formula  space group  case  functional  remark  result  experiment
MgZnW2O8  No. 3  O-site F (site 2 of 4), 1 in every 16 substituted  PBEsol  doubtful: it includes the strain energy of another functional's geometry  substitution energy 0.67 eV  -
GaAlNAs  P3m1  neutral Ga vacancy, 36-atom cell  PBE  -  mean outward shift of the defect site's first shell of neighbours 0.525 Å; largest shift of a host atom 0.528 Å  -
LiFeO2  I41/amd  (001) surface, 6.1 Å film  PBEsol  -  density of states within about 0.2 eV of the Fermi level 0.367 states/eV per atom; spin polarisation near the Fermi level -31.05 %; largest spin moment on one atom 3.341 μB  -
SnGe2Se2Te  P3m1  -  PBE  -  volume 26.6 Å³ per atom  -
Ga2Al2GeO8  C2/m  -  r2SCAN  -  volume 10.2 Å³ per atom  -
ordered ZnS0.4Te0.6  No. 160  -  PBE0  -  computed band gap 1.96 eV  -
ordered In0.5Ga0.5Se  -  two-dimensional crystal  HSE06@PBE  doubtful  electron affinity 4.37 eV  -
ordered GaAs0.8Sb0.2  No. 160  (11-20) facet, 4.1 Å thick film  PBEsol  doubtful: it includes the strain energy of another functional's geometry  surface energy 0.53 J/m²  -
Cd2SSe  R-3m  (11-20) surface, 3.9 Å film  PBEsol  -  electron affinity 4.34 eV  -
CuPt-ordered In2PAs  R3m  (11-20) surface, 8.5 Å film  HSE06  -  electron affinity 3.67 eV  -
α-Sn  Fd-3m  (001) surface, 11.6 Å film, hydrogen-capped  r2SCAN+SOC  doubtful: it includes the strain energy of another functional's geometry  surface energy relative to the bulk and H2 molecules 0.676 J/m²  -
BeAlB  F-43m  -  PBE+D3(BJ)  -  density of states within about 0.2 eV of the Fermi level 0.032 states/eV per atom  -
Y2Sc2InN5  No. 160  neutral Sc-on-Y antisite (site 1 of 2), 30-atom cell, chemical potentials of the pure elements  PBE  doubtful: it includes the strain energy of another functional's geometry  defect formation energy -0.52 eV  -
Ta3CoW2Mo3  No. 146  -  MACE-MPA-0 (machine-learned potential)  -  bulk modulus 262 GPa  -
Y9Sc2InN12  C2/m  neutral Sc-on-Y antisite (site 2 of 4), 24-atom cell, from the pure elements  PBE  -  defect formation energy -0.06 eV  -
CoNiSi2  No. 31  (010) facet, 10.4 Å thick film  PBE  -  mean distance to the nearest neighbour 2.280 Å; distance between the film's outermost nuclei 9.511 Å; shortest distance between two atoms 2.270 Å  -
InAl2As2Sb  Imm2  (010) surface, 6.4 Å film  PBEsol  -  work function 4.85 eV  -
marcasite-type FeSe2  -  (010) facet, 8.7 Å thick film  PBEsol  doubtful: it includes the strain energy of another functional's geometry  surface energy 1.22 J/m²  -
ordered Mg0.5Zn0.5O  No. 166  neutral vacant Mg site, +2.4% biaxial strain in the (0001) plane (cubic {111}), 28-atom supercell  PBEsol  -  mean outward shift of the defect site's first shell of neighbours 0.193 Å; largest shift of a host atom 0.196 Å  -
MoN  No. 194  Mo-site Sb (site 2 of 2), 1 in every 16 substituted  PBE  -  density of states within about 0.4 eV of the Fermi level 0.428 states/eV per atom  -
Ca4In2N  I41/amd  neutral C interstitial, 28-atom cell, from the pure elements  PET-OMat-S (machine-learned potential)  -  defect formation energy 1.77 eV  -
orthorhombic GeS  Pnma  sheet, 2 layers  rev-vdW-DF2  doubtful  cleavage energy 0.49 J/m²  -
alpha-ZrSi  Pnma  neutral Zr vacancy, 32-atom cell, Zr-rich  PBEsol  -  defect formation energy 4.19 eV  -
SnMoS4  No. 12  two-dimensional crystal, layer count 2  PBE+D3(BJ)  -  mean distance to the nearest neighbour 2.447 Å; height between the outermost atoms 8.925 Å; mean spacing of the layers 5.808 Å  -
α-quartz GeO2  P3121  (0001) surface, 5.6 Å film  rigid-ion Morse (force field)  -  surface energy 2.29 J/m²  -
TiTaSi4  No. 11  -  r2SCAN  -  lattice constant a 7.077 Å; lattice constant b 3.577 Å; lattice constant c 7.101 Å  -
tetragonal SiS2  No. 122  -  PBE  -  shear modulus (Hill average) 18.83 GPa; Young's modulus (Hill average) 45.04 GPa; elastic constant C11 49.90 GPa; elastic constant C12 -2.72 GPa; elastic constant C13 22.80 GPa; elastic constant C33 46.57 GPa  -
LaSO  Cmce  (110) surface, 5.4 Å film  PBEsol  -  electron affinity 1.92 eV  -
HfZrSe2Te2  P3m1  -  r2SCAN+D3(BJ)-ATM  -  energy of formation -1.29 eV per atom  -
CoCu  No. 59  (001) facet, 15.0 Å thick film  PBEsol  -  density of states within about 0.2 eV of the Fermi level 0.912 states/eV per atom; spin polarisation near the Fermi level -63.38 %; largest spin moment on one atom 1.631 μB  -
cubic AlAs  -  (110) facet, 10.0 Å thick film  LDA  -  electron affinity 4.80 eV  AlAs (zincblende, F-43m): electron affinity 3.5 eV (298 K)
LiScS2  P-6m2  (11-20) surface, 4.3 Å film  r2SCAN  -  computed smallest direct gap 2.513 eV  -